Formula, Symmetry, Theory, Result
ScPSe4, C2/m, DFT-HSE06, formation energy -0.86 eV/atom
PtBi3, Im-3, r2SCAN+rVV10, net magnetic moment 0.00 μB/atom